formula, case, functional, remark, adsorption energy E_ads (negative = exothermic) [eV]
"adsorbed SiHCl3 on a dried amorphous SiO2 surface having strained, exposed Si atoms and 1.4 free OH groups per nm²", "coverage 0.69 per nm², intact", r2SCAN+rVV10, "this method missed its lab check; one small patch, and a learned potential made the glass; the surface is metastable, as it has a lower form; at best metastable, as a reacted form is lower in r2SCAN+rVV10", -0.57